DFT results

Mo3S4 (R-3) by DFT-r2SCAN → superconducting gap variation across the Fermi surface (r2SCAN, SOC-corrected where applicable) 18 %, clean-limit λ_L (r2SCAN, SOC-corrected where applicable) 181 nm, ξ_clean (r²SCAN, incl. spin-orbit coupling correction, if any) 6 nm, r2SCAN λ⟨ω²⟩ with spin-orbit correction where applied 555 meV², r2SCAN logarithmically averaged phonon energy ħω_log, with the spin-orbit coupling correction if any 15.3 meV
titanium niobium nitride (Ti3NbN4) (R3m, No. 160) by DFT-r2SCAN → superconducting gap variation across the Fermi surface (r2SCAN, SOC-corrected where applicable) 37 %, clean-limit λ_L (r2SCAN, SOC-corrected where applicable) 73 nm, ξ_clean (r²SCAN, incl. spin-orbit coupling correction, if any) 83 nm, r2SCAN λ⟨ω²⟩ with spin-orbit correction where applied 977 meV², r2SCAN logarithmically averaged phonon energy ħω_log, with the spin-orbit coupling correction if any 36.4 meV
NaCl-type scandium monoselenide by DFT-r2SCAN → superconducting gap variation across the Fermi surface (r2SCAN, SOC-corrected where applicable) 62 %, clean-limit λ_L (r2SCAN, SOC-corrected where applicable) 51 nm, ξ_clean (r²SCAN, incl. spin-orbit coupling correction, if any) 31 nm, r2SCAN logarithmically averaged phonon energy ħω_log, with the spin-orbit coupling correction if any 8.0 meV, pair-breaking current density in the absence of defects 123 MA/cm²
Ti3GeN2 (P63/mmc, No. 194) by DFT-r2SCAN → superconducting gap variation across the Fermi surface (r2SCAN, SOC-corrected where applicable) 54 %, clean-limit λ_L (r2SCAN, SOC-corrected where applicable) 67 nm, ξ_clean (r²SCAN, incl. spin-orbit coupling correction, if any) 108 nm, r2SCAN λ⟨ω²⟩ with spin-orbit correction where applied 857 meV², logarithmic average phonon frequency ω_log 31.3 meV
Sc3Zr4Tc16Zn intermetallic (P3m1, No. 156) by DFT-r2SCAN → superconducting gap variation across the Fermi surface (r2SCAN, SOC-corrected where applicable) 22 %, clean-limit λ_L (r2SCAN, SOC-corrected where applicable) 92 nm, ξ_clean (r²SCAN, incl. spin-orbit coupling correction, if any) 9 nm, r2SCAN λ⟨ω²⟩ with spin-orbit correction where applied 386 meV², logarithmic average phonon frequency ω_log 15.0 meV
titanium niobium carbide (TiNb2C3) (I41/amd, No. 141) by DFT-r2SCAN → superconducting gap variation across the Fermi surface (r2SCAN, SOC-corrected where applicable) 41 %, clean-limit λ_L (r2SCAN, SOC-corrected where applicable) 44 nm, ξ_clean (r²SCAN, incl. spin-orbit coupling correction, if any) 81 nm, r2SCAN λ⟨ω²⟩ with spin-orbit correction where applied 1298 meV², logarithmic average phonon frequency ω_log 33.2 meV
Sc3O2S2 (C2/m, No. 12) by DFT-r2SCAN → superconducting gap variation across the Fermi surface (r2SCAN, SOC-corrected where applicable) 38 %, clean-limit λ_L (r2SCAN, SOC-corrected where applicable) 98 nm, ξ_clean (r²SCAN, incl. spin-orbit coupling correction, if any) 74 nm, r2SCAN λ⟨ω²⟩ with spin-orbit correction where applied 635 meV², logarithmic average phonon frequency ω_log 27.8 meV
zirconium titanium nitride (ZrTi3N3) (R3m, No. 160) by DFT-r2SCAN → superconducting gap variation across the Fermi surface (r2SCAN, SOC-corrected where applicable) 57 %, clean-limit λ_L (r2SCAN, SOC-corrected where applicable) 66 nm, ξ_clean (r²SCAN, incl. spin-orbit coupling correction, if any) 102 nm, r2SCAN λ⟨ω²⟩ with spin-orbit correction where applied 932 meV², logarithmic average phonon frequency ω_log 33.5 meV